Simulation summary

Within DFT-PBEsol, the hcp Ru(0001) / 4 atomic planes of W2N (fcc metal with ordered N in half of its octahedral holes)(001) / hcp Ru(0001) junction (listed from the bottom up, matched at 15:5:15 surface cells, strained by up to 2.4%, each crystal's close-packed rows turned from the last one's by 4° then 4°) (remark: the same calculation in r2SCAN missed its lab check; an idealized interface; a layer is distorted or partly rebuilt; a lower structure may exist) is found to have a work of adhesion W_ad between the bottom Ru layer and the W2N of 4.98 J/m². the fcc Cu(111)/ZrN(001)/fcc Cu(111) junction with 4 atomic layers of rock-salt ZrN (bottom to top, 15:8:15 surface-cell matching, strain up to 1.7%, close-packed rows parallel, leads aligned) was studied in DFT-PBEsol (remark: the same calculation in r2SCAN missed its lab check; an idealized interface), where its work of adhesion W_ad between the bottom Cu layer and the ZrN equals 1.65 J/m².